{"compound": "trigonal VInSbF6", "space_group": "No. 143", "method": "r2SCAN+U+rVV10 and HSE06", "highest polar longitudinal optical phonon frequency [cm⁻¹]": 512}
{"compound": "tetragonal Ca2Ba2Sb2O", "space_group": "No. 139", "method": "r2SCAN+rVV10", "root mean square atomic displacement (O, ∥ c, 298 K) [Å]": 0.122, "rms vibrational amplitude of oxygen in a direction perpendicular to c at 298 K [Å]": 0.094}
{"compound": "Ag4Hg3Sn2Se9", "space_group": "P1", "method": "r2SCAN+rVV10 and r2SCAN", "maximum longitudinal piezoelectric coefficient e33* [C/m²]": 0.32, "longitudinal g_max [mV m/N]": 84.8, "largest squared thickness coupling factor [%]": 1.2, "maximum effective transverse piezoelectric coefficient e31,f [C/m²]": 0.41, "(e31,f²/ε)_max [GPa]": 1.1}
{"compound": "PbMn2SnO8", "space_group": "Cmmm", "system": "at 600 K", "method": "r2SCAN+U", "phonon thermal conductivity (κph) [W/(m·K)]": 8.5, "isotopically pure lattice thermal conductivity [W/(m·K)]": 8.5, "lattice thermal conductivity including grain-boundary scattering (100 nm grains) [W/(m·K)]": 6.4, "thermal diffusivity α (lattice only) [mm²/s]": 2.5, "heat capacity at constant volume (Cv) [MJ/(m³ K)]": 3.42, "heat-capacity-weighted anharmonic linewidth-to-frequency ratio in percent": 2.9}
{"compound": "FeSi4P4", "space_group": "P1", "system": "holes", "method": "HSE06+SOC", "S (300 K, doping 1e+18 cm⁻³) [μV/K]": 467, "S (300 K, doping 1e+19 cm⁻³) [μV/K]": 277, "S (300 K, doping 1e+20 cm⁻³) [μV/K]": 129, "S (300 K, doping 1e+21 cm⁻³) [μV/K]": 62}
{"compound": "triclinic CaAs2S4", "space_group": "No. 1", "method": "r2SCAN+rVV10 and r2SCAN", "maximum longitudinal piezoelectric coefficient e33* [C/m²]": 0.85, "maximum longitudinal piezoelectric strain coefficient [pC/N]": 23.0, "maximum shear piezoelectric response d_shear [pC/N]": 53.8, "magnitude of the hydrostatic piezoelectric coefficient dh [pC/N]": 17.7, "longitudinal g_max [mV m/N]": 134, "largest squared thickness coupling factor [%]": 7.8}
{"compound": "FeTaO4", "space_group": "P2/c", "method": "r2SCAN+U", "rms vibrational amplitude of O in the a direction at 298 K [Å]": 0.072, "b-axis RMS displacement of O at 298 K [Å]": 0.072, "root mean square atomic displacement (O, ∥ c, 298 K) [Å]": 0.069}
{"compound": "Ba(AsF6)2", "space_group": "P1", "method": "r²SCAN", "refractive index for light polarized at θ = 42° from z and φ = −174° from x": 1.423, "refractive index for light polarized at θ = 48° from z and φ = −6° from x": 1.429, "refractive index for light polarized at θ = 84° from z and φ = 89° from x": 1.436}
{"compound": "monoclinic Ta2MnZn2O8", "space_group": "No. 15", "system": "at 600 kelvin", "method": "r2SCAN+U", "force from third-order IFCs as % of that from second-order IFCs at classical thermal displacements": 22, "% of heat-carrying phonon scattering from 4ph processes": 13, "coherence contribution to lattice thermal conductivity in percent": 31}
{"compound": "orthorhombic Be2K2Si6O15", "space_group": "No. 36", "method": "r²SCAN", "remark": "without LO-TO splitting", "top zone-centre optical mode [cm⁻¹]": 1208}
{"compound": "NiAsO3", "space_group": "P1", "method": "r2SCAN+U and HSE06", "remark": "signs depend on the cell's orientation", "d21 coefficient [pC/N]": 3.5, "d22 coefficient [pC/N]": 1.4, "d23 coefficient [pC/N]": -4.5, "d24 coefficient [pC/N]": -14.0, "d25 coefficient [pC/N]": 3.1, "d26 coefficient [pC/N]": 8.3}
{"compound": "GeSiAsP", "space_group": "P3m1", "method": "r2SCAN+rVV10", "phonon contribution to the Helmholtz free energy (T = 50 K) [meV/atom]": 46, "phonon contribution to the Helmholtz free energy (T = 100 K) [meV/atom]": 43, "phonon contribution to the Helmholtz free energy (T = 200 K) [meV/atom]": 29, "phonon contribution to the Helmholtz free energy (T = 298 K) [meV/atom]": 6, "phonon contribution to the Helmholtz free energy (T = 600 K) [meV/atom]": -105, "phonon contribution to the Helmholtz free energy (T = 1000 K) [meV/atom]": -310}